Crystal & Symmetry & Theory & Result \\
\hline
BaMg2Sb2 & P-3m1 & HSE & formation energy -0.93 eV atom⁻¹ \\
SnNb5Se8 & C2/m & r²SCAN & theoretical bandgap energy 0.00 eV \\